DFT results

[HSE06 ΔSCF on r2SCAN+rVV10 geometries] dried amorphous SiO2, with strained, exposed Si and 1.4 free OH per nm², C atom (in C2H4O; bonded to H, O and C, and to O of the surface) of reacted MeCHO (inserted into a surface Si-O bond), coverage 0.69 per nm² (remark: not checked against measurements; one small patch, and a learned potential made the glass; the surface is metastable, as it has a lower form; other products may be lower): core-level C 1s binding-energy shift (relative to C bonded to H, O and C in gaseous MeCHO) = -0.13 eV
[HSE06 ΔSCF on r2SCAN+rVV10 geometries] bare Si(100) p(2×2) surface with tilted dimers, C atom (in C4F6, which has no bond to the surface; bonded to 2 F and 2 C; one of 2 alike) of reacted octafluorocyclobutane (split into C4F6 (with no bond to the surface) and 2 × F (on Si)), coverage 0.85 per nm² (remark: not checked against measurements; other products may be lower): core-level C 1s binding-energy shift (relative to C bonded to 2 F and 2 C in gaseous C4F8) = -1.21 eV
[PBEsol ΔSCF on r2SCAN+rVV10 geometries] clean (110) surface of molybdenum, C atom (in CH2O; bonded to 2 H and O, and to 2 Mo of the surface) of the adsorbed product of the step OMe* → H2C=O* + H* (earlier: OMe is adsorbed alone), coverage 0.89 per nm² (remark: not checked against measurements; the product may have lower forms): core-level C 1s binding-energy shift (relative to C bonded to 3 H and O in gaseous MeOH, after adding the adsorbate-free surface's work function) = -2.34 eV
[r2SCAN ΔSCF on r2SCAN+rVV10 geometries] clean (0001) surface of cobalt, C atom (in CO; bonded to O, and to 3 Co of the surface) of the adsorbed product of the step Ru(dmbd)(CO)3 → Ru(dmbd)(CO)2* + CO* (dmbd = 2,3-dimethylbutadiene), coverage 1.19 per nm² (remark: not checked against measurements; the product may have lower forms): core-level C 1s binding-energy shift (relative to C bonded to O and Ru in gaseous Ru(dmbd)(CO)3, after adding the adsorbate-free surface's work function) = -2.80 eV, initial-state part of the C 1s shift (relative to C bonded to O and Ru in gaseous Ru(dmbd)(CO)3, after adding the adsorbate-free surface's work function) = 0.23 eV, final-state (screening) part of the C 1s shift (relative to C bonded to O and Ru in gaseous Ru(dmbd)(CO)3, after adding the adsorbate-free surface's work function) = -3.03 eV
[r2SCAN ΔSCF on r2SCAN+rVV10 geometries] Ru(0001) with one hcp-bound O atom per four top-layer Ru atoms (2×2 periodicity), C atom (in C9H9O3Ru; bonded to 2 H and C, and to Ru of the surface) of the adsorbed product of the step Ru(dmbd)(CO)3 → C9H9O3Ru* + H* (Ru(dmbd)(CO)3 dissociates at a C-H bond of one of the diene's methyls; dmbd = 2,3-dimethylbutadiene), coverage 0.99 per nm² (remark: not checked against measurements; the product may have lower forms): core-level C 1s binding-energy shift (relative to C bonded to 2 H, C and Ru in gaseous Ru(dmbd)(CO)3, after adding the adsorbate-free surface's work function) = -1.53 eV, initial-state part of the C 1s shift (relative to C bonded to 2 H, C and Ru in gaseous Ru(dmbd)(CO)3, after adding the adsorbate-free surface's work function) = 0.72 eV, final-state (screening) part of the C 1s shift (relative to C bonded to 2 H, C and Ru in gaseous Ru(dmbd)(CO)3, after adding the adsorbate-free surface's work function) = -2.25 eV
[r2SCAN ΔSCF on r2SCAN+rVV10 geometries] surface-hydroxylated m-HfO2(-111) (2.3 OH_t and 2.3 OH_br per nm²), C atom (bonded to 3 H and Si; one of 3 alike) of intact adsorbed trimethyl(pyrrolidino)silane, coverage 0.76 per nm² (remark: not checked against measurements): core-level C 1s binding-energy shift (relative to C bonded to 3 H and Si in gaseous SiMe3(NC4H8)) = -0.33 eV, initial-state part of the C 1s shift (relative to C bonded to 3 H and Si in gaseous SiMe3(NC4H8)) = 0.86 eV, final-state (screening) part of the C 1s shift (relative to C bonded to 3 H and Si in gaseous SiMe3(NC4H8)) = -1.19 eV
[r2SCAN ΔSCF on r2SCAN+rVV10 geometries] bare, unpassivated (0001) surface of the α polymorph of Al2O3, C atom (bonded to 2 H, C and Ga, and to Al of the surface) of intact adsorbed GaEt3, coverage 0.73 per nm² (remark: not checked against measurements; at best metastable, as a reacted form is lower): core-level C 1s binding-energy shift (relative to C bonded to 2 H, C and Ga in gaseous GaEt3) = -0.14 eV, initial-state part of the C 1s shift (relative to C bonded to 2 H, C and Ga in gaseous GaEt3) = 0.78 eV, final-state (screening) part of the C 1s shift (relative to C bonded to 2 H, C and Ga in gaseous GaEt3) = -0.92 eV